hybrid DFT (HSE06) run on PtAu₃Ag₄ in P1̄, neutral vacant platinum site, 32 atoms per supercell, pure elements as reference (remark: doubtful: it includes the strain energy of another functional's geometry) finished: formation energy E_f = 1.23 eV
DFT (LDA) run on MgHgSe₂ in I4̄2d, neutral antisite mercury on the magnesium sublattice, 32 atoms per supercell, pure elements as reference (remark: doubtful: it includes the strain energy of another functional's geometry) finished: formation energy E_f = 2.05 eV
DFT (LDA) run on Y₈PtSe₃S₄ in R3̄m, neutral vacant selenium site, 32 atoms per supercell, pure elements as reference (remark: doubtful: it includes the strain energy of another functional's geometry) finished: formation energy E_f = 4.55 eV
DFT (LDA) run on In₇GaAs₅Sb₃ in Pm, neutral vacant indium site (site 7 of 7), 32 atoms per supercell, pure elements as reference (remark: doubtful: it includes the strain energy of another functional's geometry) finished: formation energy E_f = 2.78 eV